Simulation summary

* TiRu2Ni3Al4(110) surface [P4mm, #99], 4.2 Å thick layer: HSE06 density of states within about 0.2 eV of the Fermi level 0.345 states/eV per atom